Computed values

inverse Heusler Mn₂CoAl (F4̄3m, cubic)
functional: PBEsol+DMFT
largest lasting magnetic moment of any d shell in the paramagnetic regime: 2.378 Bohr magnetons
largest unscreened (instantaneous) d-shell local moment: 2.845 Bohr magnetons

Mn₈P₂Sb₅As (Cm, monoclinic)
functional: PBEsol+DMFT
largest lasting magnetic moment of any d shell in the paramagnetic regime: 2.356 Bohr magnetons
largest unscreened (instantaneous) d-shell local moment: 2.825 Bohr magnetons

Ag2MnSO6 (R3)
functional: PBEsol+DMFT
largest lasting magnetic moment of any d shell in the paramagnetic regime: 2.963 Bohr magnetons
largest unscreened (instantaneous) d-shell local moment: 3.158 Bohr magnetons

Mg2NiS4 (Imma)
functional: PBEsol+DMFT
largest lasting magnetic moment of any d shell in the paramagnetic regime: 0.092 Bohr magnetons
largest unscreened (instantaneous) d-shell local moment: 1.042 Bohr magnetons
quasiparticle mass renormalisation: 1.065

CoNi₂Pd (P4/mmm, tetragonal), in the CoPt₂Pd lattice
functional: PBEsol+DMFT
largest lasting magnetic moment of any d shell in the paramagnetic regime: 1.759 Bohr magnetons
largest unscreened (instantaneous) d-shell local moment: 1.942 Bohr magnetons

Ti2Rh2CoCuAl2 (P-4m2)
functional: PBEsol+DMFT
largest lasting magnetic moment of any d shell in the paramagnetic regime: 0.661 Bohr magnetons
largest unscreened (instantaneous) d-shell local moment: 1.571 Bohr magnetons
quasiparticle mass renormalisation: 1.626

γ-molybdenum monocarbide (P6̄m2, hexagonal), biaxially strained by -0.75% in the (0001) plane
functional: PBEsol+DMFT
largest lasting magnetic moment of any d shell in the paramagnetic regime: 0.020 Bohr magnetons
largest unscreened (instantaneous) d-shell local moment: 1.702 Bohr magnetons
quasiparticle mass renormalisation: 1.059

Zr₂Ti₂CN₃ (R3m, rhombohedral), uniaxial strain ε = -1.2% along [0001]
functional: PBEsol+DMFT
largest lasting magnetic moment of any d shell in the paramagnetic regime: 0.110 Bohr magnetons
largest unscreened (instantaneous) d-shell local moment: 1.442 Bohr magnetons
quasiparticle mass renormalisation: 1.108

TiW₂Al₅ (P4/mmm, tetragonal), uniaxial strain ε = +0.5% along [110]
functional: PBEsol+DMFT
largest lasting magnetic moment of any d shell in the paramagnetic regime: 0.162 Bohr magnetons
largest unscreened (instantaneous) d-shell local moment: 1.581 Bohr magnetons
quasiparticle mass renormalisation: 1.057

MgCuZn2Se4 (I-42m), +2% uniaxial strain along [100]
functional: PBEsol+DMFT
largest lasting magnetic moment of any d shell in the paramagnetic regime: 0.048 Bohr magnetons
largest unscreened (instantaneous) d-shell local moment: 0.414 Bohr magnetons
quasiparticle mass renormalisation: 1.016

TiNi2Pt (P4/mmm), +1.5% biaxial strain in the (001) plane
functional: PBEsol+DMFT
largest lasting magnetic moment of any d shell in the paramagnetic regime: 0.079 Bohr magnetons
largest unscreened (instantaneous) d-shell local moment: 1.590 Bohr magnetons
quasiparticle mass renormalisation: 1.212

MgCo2F6 (P-31m)
functional: PBEsol+DMFT
largest lasting magnetic moment of any d shell in the paramagnetic regime: 2.923 Bohr magnetons
largest unscreened (instantaneous) d-shell local moment: 2.936 Bohr magnetons

BaAgNiAl₅ (C2/c, monoclinic)
functional: PBEsol+DMFT
largest lasting magnetic moment of any d shell in the paramagnetic regime: 0.024 Bohr magnetons
largest unscreened (instantaneous) d-shell local moment: 0.943 Bohr magnetons
quasiparticle mass renormalisation: 1.035

TiAlN₂ (P3m1, trigonal)
functional: PBEsol+DMFT
largest lasting magnetic moment of any d shell in the paramagnetic regime: 0.218 Bohr magnetons
largest unscreened (instantaneous) d-shell local moment: 1.405 Bohr magnetons
quasiparticle mass renormalisation: 1.246

TiCo₄Ga₃ (I4/mmm, tetragonal), under an applied pressure of 9 GPa
functional: PBEsol+DMFT
largest lasting magnetic moment of any d shell in the paramagnetic regime: 0.251 Bohr magnetons
largest unscreened (instantaneous) d-shell local moment: 1.575 Bohr magnetons
quasiparticle mass renormalisation: 1.523

NbMnGa (P6₃/mmc, hexagonal)
functional: PBEsol+DMFT
largest lasting magnetic moment of any d shell in the paramagnetic regime: 2.089 Bohr magnetons
largest unscreened (instantaneous) d-shell local moment: 2.733 Bohr magnetons

PtV₂S₆ (C2/m, monoclinic), uniaxial strain ε = -2% along [010]
functional: PBEsol+DMFT
largest lasting magnetic moment of any d shell in the paramagnetic regime: 0.059 Bohr magnetons
largest unscreened (instantaneous) d-shell local moment: 1.749 Bohr magnetons
quasiparticle mass renormalisation: 1.044

FeCo5Ga4 (P4/mmm)
functional: PBEsol+DMFT
largest lasting magnetic moment of any d shell in the paramagnetic regime: 2.519 Bohr magnetons
largest unscreened (instantaneous) d-shell local moment: 2.744 Bohr magnetons

Ni₆Ag₂Sn₄BiSb (P1, triclinic)
functional: PBEsol+DMFT
largest lasting magnetic moment of any d shell in the paramagnetic regime: 0.052 Bohr magnetons
largest unscreened (instantaneous) d-shell local moment: 0.961 Bohr magnetons
quasiparticle mass renormalisation: 1.212

Hf₄Zr₂FeAs₂ (Amm2, orthorhombic)
functional: PBEsol+DMFT
largest lasting magnetic moment of any d shell in the paramagnetic regime: 0.309 Bohr magnetons
largest unscreened (instantaneous) d-shell local moment: 1.764 Bohr magnetons
quasiparticle mass renormalisation: 1.092

RbCo2Se2 (I4/mmm)
functional: PBEsol+DMFT
largest lasting magnetic moment of any d shell in the paramagnetic regime: 0.650 Bohr magnetons
largest unscreened (instantaneous) d-shell local moment: 1.584 Bohr magnetons
quasiparticle mass renormalisation: 1.885

Ru₂NiAl₃ (P4/mmm, tetragonal), uniaxial strain ε = -1.6% along [001]
functional: PBEsol+DMFT
largest lasting magnetic moment of any d shell in the paramagnetic regime: 0.073 Bohr magnetons
largest unscreened (instantaneous) d-shell local moment: 1.365 Bohr magnetons
quasiparticle mass renormalisation: 1.166

MnCo3 (P4/mmm)
functional: PBEsol+DMFT
largest lasting magnetic moment of any d shell in the paramagnetic regime: 3.089 Bohr magnetons
largest unscreened (instantaneous) d-shell local moment: 3.362 Bohr magnetons

BiMnF6 (R-3)
functional: PBEsol+DMFT
largest lasting magnetic moment of any d shell in the paramagnetic regime: 3.909 Bohr magnetons
largest unscreened (instantaneous) d-shell local moment: 3.955 Bohr magnetons

Co₃Au₇ (C2/m, monoclinic)
functional: PBEsol+DMFT
largest lasting magnetic moment of any d shell in the paramagnetic regime: 1.834 Bohr magnetons
largest unscreened (instantaneous) d-shell local moment: 1.938 Bohr magnetons

ZrVNi₂Ge₄ (P4mm, tetragonal)
functional: PBEsol+DMFT
largest lasting magnetic moment of any d shell in the paramagnetic regime: 0.508 Bohr magnetons
largest unscreened (instantaneous) d-shell local moment: 1.985 Bohr magnetons
quasiparticle mass renormalisation: 1.372

IrFe₈ (I4/mmm, tetragonal)
functional: PBEsol+DMFT
largest lasting magnetic moment of any d shell in the paramagnetic regime: 0.803 Bohr magnetons
largest unscreened (instantaneous) d-shell local moment: 1.997 Bohr magnetons
quasiparticle mass renormalisation: 2.031

MnCoGe (I4mm, tetragonal)
functional: PBEsol+DMFT
largest lasting magnetic moment of any d shell in the paramagnetic regime: 2.427 Bohr magnetons
largest unscreened (instantaneous) d-shell local moment: 2.905 Bohr magnetons

Mg₆MnAs₂ (P6̄2m, hexagonal), uniaxial [0001] strain of +1.5%, laterally clamped
functional: PBEsol+DMFT
largest lasting magnetic moment of any d shell in the paramagnetic regime: 3.156 Bohr magnetons
largest unscreened (instantaneous) d-shell local moment: 3.280 Bohr magnetons

TaCr₂C (Cmmm, orthorhombic)
functional: PBEsol+DMFT
largest lasting magnetic moment of any d shell in the paramagnetic regime: 0.285 Bohr magnetons
largest unscreened (instantaneous) d-shell local moment: 1.935 Bohr magnetons
quasiparticle mass renormalisation: 1.243

V₄SSe₆Te (Cm, monoclinic), in the Mo₄SSe₆Te lattice
functional: PBEsol+DMFT
largest lasting magnetic moment of any d shell in the paramagnetic regime: 0.652 Bohr magnetons
largest unscreened (instantaneous) d-shell local moment: 1.912 Bohr magnetons
quasiparticle mass renormalisation: 1.602

Zr₃TiO (Pm3̄m, cubic)
functional: PBEsol+DMFT
largest lasting magnetic moment of any d shell in the paramagnetic regime: 0.248 Bohr magnetons
largest unscreened (instantaneous) d-shell local moment: 1.661 Bohr magnetons
quasiparticle mass renormalisation: 1.125